Computed values

Ru₃NiRh₂Al₆ (Cmmm, no. 65) | PET-OMat-S (machine-learned potential) | minimum optical phonon frequency ω_min at the Γ point (imaginary modes negative) 117.8 1/cm